First-principles data

We ran rev-vdW-DF2 on O3 adsorbed on (111)-oriented iridium after prior adsorption of 1.9 C₅H₅ groups per nm² (simulation cell of 1.61 nm² in the surface plane) (remark: includes a transfer of charge that depends on the cell, and is probably overstated; an adsorbed state may be short-lived; only a state on top of the layer, and a chemisorbed one may have been missed; it may split as it lands; the layer has a lower arrangement that the search missed) and found that its Bader net charge Q_ads is -0.54 e, its ΔΦ (after minus before adsorption) is 0.89 eV and its highest harmonic wavenumber of the adsorbate is 1023 cm⁻¹.

When MoOCl3 adsorbed on Mo(110) precovered with 3.6 C2H5 per nm² (1.12 nm² cell) is calculated with rev-vdW-DF2 (remark: it may split as it lands), the Bader net charge Q_ads is -1.99 e, the ΔΦ (after minus before adsorption) is 0.88 eV and the highest harmonic wavenumber of the adsorbate is 463 cm⁻¹.

When Co(CO)2 on the Al/Co-terminated (110) surface of CoAl at an initial Al(CH3) coverage of 6.6 nm⁻² (simulation cell of 0.91 nm² in the surface plane) is calculated with rev-vdW-DF2 (remark: the layer rearranges into a higher form than its reference, and a lower one may exist; an adsorbed state may be short-lived), the Bader net charge Q_ads is -1.67 e, the ΔΦ (after minus before adsorption) is 0.55 eV and the highest harmonic wavenumber of the adsorbate is 1935 cm⁻¹.